Computed values

Crystal & Space group & Case & Functional & Remark & Result \\
\hline
ferroelectric LiTaO3 & R3c & +0.75% uniaxial strain along [11-20] & PBE & without LO-TO splitting & top zone-centre optical mode 882 cm^-1 \\
NaCrO$_{2}$ & #12 & - & PBE & - & atomic volume 10.4 Å3/atom \\
NbTi$_{3}$C$_{4}$ & #47 & +2.4% (001) biaxial strain & r²SCAN+rVV10 & doubtful: the k-mesh, or the interpolation on it, may be too coarse & DOS within ~0.2 eV of E$_{F}$ 0.234 states/eV per atom \\
AlWMo$_{2}$ & #10 & -1.6% (100) biaxial strain & PBEsol & - & theoretical bandgap 0.00 eV \\
PdAuAgCd & R-3m & at 5 GPa & PBE & - & DOS within ~0.2 eV of E$_{F}$ 0.335 states/eV per atom \\
MoAg & Cmmm & - & PBEsol & - & DOS within ~0.2 eV of E$_{F}$ 0.654 states/eV per atom; mean carrier speed at the Fermi energy 5.909 10⁵ m/s; modulus of rigidity (Hill average) 55.95 GPa; Hill Young's modulus E$_{H}$ 153.2 GPa; ν$_{H}$ 0.370; longitudinal wave speed c$_{L}$ in a polycrystal 5.018 km/s \\
TaSi$_{3}$C$_{3}$Sn & #160 & - & rev-vdW-DF2 & - & enthalpy of formation 0.08 eV atom⁻¹ \\
LiAlCl$_{4}$ & #112 & - & PBE+D3 & doubtful: it includes the strain energy of another functional's geometry & enthalpy of formation -1.78 eV atom⁻¹ \\
Ho2YMn2Si3 & Cmcm & - & PBE & - & enthalpy of formation -0.64 eV atom⁻¹ \\
hexagonal CsMgCl$_{3}$ & #194 & +1.5% [0001] uniaxial strain, lateral dimensions fixed & LDA & - & hole effective mass (harmonic mean over directions) 1.558 m_e; E$_{strain}$ 1.070 meV per atom; uniaxial normal stress (compression negative) 0.872 GPa \\
As$_{2}$Te & #129 & - & PBE+D3(BJ) & - & atomic volume 24.4 Å3/atom \\
K$_{2}$TaNbSe$_{6}$ & #123 & - & SevenNet-l3i5 (machine-learned potential) & - & enthalpy of formation -0.76 eV atom⁻¹ \\
RuSi & #194 & - & PBE & - & atomic volume 17.2 Å3/atom \\
LiMg14SbO16 & P4/mmm & -0.75% biaxial strain in the (110) plane & PBEsol & - & E$_{strain}$ 1.338 meV per atom; average in-plane stress (tensile positive) -2.623 GPa \\
HfZrTiN3 & P3m1 & - & PET-MAD-S 1.6 (machine-learned potential) & without LO-TO splitting & top zone-centre optical mode 537 cm^-1 \\
ZrPt$_{3}$Se$_{8}$ & #10 & under biaxial strain of +1.6% in the (001) plane, other dimensions fixed & LDA & - & DOS within ~0.4 eV of E$_{F}$ 0.283 states/eV per atom \\